Computed values

At the r2SCAN level, Sc₂YN₃ [Pmmn] shows a lattice constant a of 3.265 Å, a b-axis length of 4.663 Å, a lattice constant c of 9.844 Å, a density of 4.894 g cm⁻³, an average nearest-neighbor distance ⟨d_NN⟩ of 2.276 Å and a shortest interatomic contact of 2.251 Å.